We ran GGA-PBEsol on Pb$_{3}$C$_{2}$Ge (#119) (remark: doubtful: it includes the strain energy of another functional's geometry) and found that its formation enthalpy is 1.2 eV per atom.
When Pb3GeTeSe3 (Cm) is calculated with MACE-MPA-0 (machine-learned potential), the formation enthalpy is -0.4 eV per atom.
When Ga$_{4}$NPAs$_{2}$ (#160) is calculated with DFT-LDA (remark: doubtful: it includes the strain energy of another functional's geometry), the formation enthalpy is -0.3 eV per atom.
When Ba$_{2}$SbNbO$_{6}$ (#25) is calculated with MACE-MPA-0 (machine-learned potential) (remark: doubtful: it includes the strain energy of another functional's geometry), the formation enthalpy is -2.5 eV per atom.
When In$_{4}$Te$_{5}$O (#8) is calculated with r2SCAN meta-GGA, the formation enthalpy is -0.6 eV per atom.
When Be$_{2}$Ir$_{4}$GaAl (#166) is calculated with DFT-LDA (remark: doubtful: it includes the strain energy of another functional's geometry), the formation enthalpy is -0.6 eV per atom.
We ran GGA-PBE on KAg$_{3}$O$_{2}$ (#164) and found that its formation enthalpy is -0.4 eV per atom.
We ran GGA-PBEsol on Fe2PF (R-3m) (remark: doubtful: the cell's symmetry or starting geometry may have kept it from a lower structure) and found that its formation enthalpy is -0.5 eV per atom.
When Ag$_{2}$Cu$_{3}$PdSn$_{2}$ (#6) is calculated with GGA-PBE, the formation enthalpy is -0.1 eV per atom.
When GaB$_{4}$N$_{3}$Sb$_{2}$ (#160) is calculated with GGA-PBE (remark: doubtful: it includes the strain energy of another functional's geometry), the formation enthalpy is 0.5 eV per atom.
When Zr$_{3}$AlC$_{2}$ MAX phase (#194) is calculated with GGA-PBE, the formation enthalpy is -0.8 eV per atom.
When Co3IrSi4 (R3) is calculated with r2SCAN meta-GGA (remark: doubtful: it includes the strain energy of another functional's geometry), the formation enthalpy is -0.5 eV per atom.
When cubic cesium germanium triiodide (#221) is calculated with MACE-MPA-0 (machine-learned potential), the formation enthalpy is -1.0 eV per atom.
We ran GGA-PBE on Cd2BiNTe6 (P31m) and found that its formation enthalpy is 0.2 eV per atom.
We ran DFT-LDA on Sc$_{4}$GaN$_{5}$ (#166) (remark: doubtful: it includes the strain energy of another functional's geometry) and found that its formation enthalpy is -1.9 eV per atom.
When ZrCrN$_{2}$ (#123) is calculated with r2SCAN meta-GGA (remark: doubtful: it includes the strain energy of another functional's geometry), the formation enthalpy is -1.3 eV per atom.
When In$_{2}$AlN$_{2}$As (#156) is calculated with GGA-PBEsol, the formation enthalpy is -0.1 eV per atom.
We ran PET-OMat-S (machine-learned potential) on AlTaNbMo$_{3}$ (#35) and found that its formation enthalpy is -0.1 eV per atom.
When GeSnO$_{4}$ (#109) is calculated with SevenNet-0 (machine-learned potential), the formation enthalpy is -1.6 eV per atom.
We ran DFT-LDA on In$_{3}$P$_{2}$As (#156) and found that its formation enthalpy is -0.2 eV per atom.
When Sr2ZnBi2 (Ibam) is calculated with PET-OMat-S (machine-learned potential), the formation enthalpy is -0.7 eV per atom.
We ran r2SCAN meta-GGA on Hf$_{3}$Sn (#225) and found that its formation enthalpy is 0.0 eV per atom.
When Sn$_{6}$GeSi$_{9}$ (#160) is calculated with GGA-PBEsol, the formation enthalpy is 0.2 eV per atom.
When WSi$_{2}$C$_{3}$ (#156) is calculated with SevenNet-0 (machine-learned potential), the formation enthalpy is 0.0 eV per atom.